Simulation summary

Crystal; System; Method; E_vac − E_CBM [eV]
lead selenite; 2D sheet; DFT (LDA); 2.58